{"compound": "CdY2S4 thiospinel", "system": "+3% biaxial strain in the (001) plane", "method": "PBEsol", "remark": "doubtful", "ε_s": 15.2}